Simulation summary

perovskite cell of 8 CaTiO3 units with co-substitution of 4 Ca by Na and 4 Ti by Nb, one quasirandom arrangement, vanishing stress tensor, sp. gr. P1, pseudocubic directions labeled so that a ≤ b ≤ c
functional: DFT (LDA)
remark: not checked against measurements; the perovskite cell's tilts and polarity may come from its cation order; includes local shifts around the defects
mean Ti polar displacement along the a axis: 0.005 angstrom
average b-axis polar displacement of titanium atoms: 0.025 angstrom
mean Ti polar displacement along the c axis: 0.089 angstrom

clean Ge(001)-2×1, reaction P (second layer) + Ge (top layer) → P (top layer) + Ge (second layer) (direct exchange between the top two layers; the two bonded atoms swap places directly, with no adatom or vacancy to help), 2.56 nm² cell
functional: HSE06-D3(BJ)//r2SCAN+rVV10
remark: not checked against measurements; the reference surface relaxed to a lower form
E_rxn: -0.10 eV
energy of reaction to the product, lowest-energy site found: -0.18 eV